Simulation summary

With LAK on r2SCAN geometries, we obtain for an O atom (bonded to 1 In and 2 Zn; to 1 In and 3 Zn without the defect; 2.85 Å from the defect) at an O vacancy holding one H (charge -1; as H on metal; the missing O was bonded to 1 In and 3 Zn; nearest metals Zn at 1.6 Å, Zn at 1.9 Å, In at 2.1 Å, Zn at 2.5 Å and Zn at 3.1 Å) in amorphous ternary oxide containing indium and zinc in a mole ratio of 1 to 5 (remark: such values missed their lab check; a learned potential made the glass; it may ionize in a larger cell; metals trap two of the electrons, and in HSE06 such forms are almost never as stable as charge +1) a ¹⁷O QCC (C_Q) of 4.13 MHz.